{"compound": "rock-salt ZrC", "space_group": "Fm-3m", "system": "+2% uniaxial strain along [111], other dimensions held", "method": "r2SCAN", "remark": "without LO-TO splitting", "highest zone-center phonon frequency [cm-1]": 397, "experiment": "unstrained ZrC (Fm-3m): zone-centre TO phonon 13 THz (zone-centre optical mode, TO and LO not distinguished)"}
{"compound": "BaGe2O5", "space_group": "C2/c", "method": "SevenNet-0 (machine-learned potential)", "lowest optical phonon at the zone centre (negative if imaginary) [cm⁻¹]": -105.1}
{"compound": "Ca1 Li1 Pd1 Zn1", "space_group": "R3m", "method": "SOGGA", "volume [Å³/atom]": 19.7}
{"compound": "ordered K2S0.5Se0.5", "space_group": "P4/mmm", "method": "PET-OMat-S (machine-learned potential)", "shear modulus (Hill average) [GPa]": 8.23, "Young's modulus (Hill average) [GPa]": 21.41, "elastic constant C11 [GPa]": 27.58, "elastic constant C12 [GPa]": 14.22, "elastic constant C13 [GPa]": 11.40, "elastic constant C33 [GPa]": 31.80}
{"compound": "Nb1 W1", "space_group": "Fd-3m", "system": "uniaxial [001] strain of -3%", "method": "PET-OMat-S (machine-learned potential)", "lowest optical phonon at the zone centre (negative if imaginary) [cm⁻¹]": 159.8}
{"compound": "B2 Ba3 O12 Ti3", "space_group": "P-62m", "method": "r2SCAN", "remark": "doubtful: two programs disagree under PBEsol", "lowest optical phonon at the zone centre (negative if imaginary) [cm⁻¹]": -154.9}
{"compound": "TiNbAgAl5", "space_group": "P4/mmm", "method": "PBEsol", "density of states within about 0.2 eV of the Fermi level [states/eV per atom]": 0.772, "shear modulus (Hill average) [GPa]": 64.87, "Young's modulus (Hill average) [GPa]": 165.0, "elastic constant C11 [GPa]": 188.2, "elastic constant C12 [GPa]": 120.0, "elastic constant C13 [GPa]": 69.20}
{"compound": "CrAl5", "space_group": "P6322", "system": "on the lattice of MoAl5", "method": "PBEsol", "density of states within about 0.4 eV of the Fermi level [states/eV per atom]": 0.331}
{"compound": "Ba1 Bi4 Cs4 Sr3", "space_group": "I-42m", "system": "(001) in-plane biaxial strain of +1.6%, no out-of-plane cell relaxation", "method": "PET-OMat-S (machine-learned potential)", "lowest optical phonon at the zone centre (negative if imaginary) [cm⁻¹]": 21.49}
{"compound": "L12 TaCo3", "system": "+0.8% biaxial strain parallel to (111)", "method": "PBEsol", "remark": "without LO-TO splitting", "highest zone-center phonon frequency [cm-1]": 264}
{"compound": "Cs3RbSe2", "space_group": "P-4m2", "method": "r2SCAN", "calculated smallest direct gap [eV]": 2.149}
{"compound": "NaAg2BiBr3Cl3", "space_group": "P1", "method": "r2SCAN", "mean electron effective mass [m_e]": 1.09}
{"compound": "Pt1 S2 Sn1 Te2", "space_group": "P2/m", "system": "ε = -3.6% along [100], all other strain components zero", "method": "r2SCAN+D3(BJ)", "remark": "without LO-TO splitting", "highest zone-center phonon frequency [cm-1]": 314}
{"compound": "Ba3SSe2", "space_group": "Immm", "method": "r2SCAN", "remark": "without LO-TO splitting", "highest zone-center phonon frequency [cm-1]": 179}
{"compound": "zincblende aluminium nitride", "system": "uniaxial [110] strain of -2%", "method": "TM", "energy relative to the unstrained cell [meV/atom]": 4.386, "uniaxial stress, positive in tension [GPa]": -6.727}
{"compound": "N1 Sc3 Zn1", "space_group": "P6_3/m", "method": "revTPSS", "remark": "doubtful: it includes the strain energy of another functional's geometry", "formation energy [eV/atom]": -0.88}